compound  symmetry  system  method  result
LaPdMnGe2  I-4m2  neutral Pd-on-La antisite, 25-atom cell  r2SCAN  mean outward shift of the defect site's first shell of neighbours -0.005 Å; largest shift of a host atom 0.135 Å
AlInS$_{2}$  Pmn2$_{1}$  -  HSE06  calculated band gap 2.5 eV